Computed values

Formula  Symmetry  System  lab value  Theory  Longitudinal acoustic velocity (polycrystalline average) [km s⁻¹]  Aggregate shear-wave velocity V$_S$ [km s⁻¹]  θ$_D$ from the mean sound velocity [K]
L12 Pt3Ge  Pm-3m  -  -  SevenNet-l3i5 (machine-learned potential)  4.016  1.700  228.9
fcc iridium  No. 225  -  longitudinal speed of sound = 5.416 km/s (cubic, 0 K), transverse speed of sound = 3.05 km/s (fcc), Debye temperature = 420 K (cubic)  GFN1-xTB (tight binding)  4.122  2.277  304.6
MnO$_8$PbSb$_2$  No. 65  at the lattice parameters of MnSnSb$_2$O$_8$  -  r2SCAN meta-GGA  6.291  2.938  431.6
CrRuIr2  P4/mmm  on the lattice of NbRuIr2  -  DFT (PBEsol)  5.281  3.296  443.5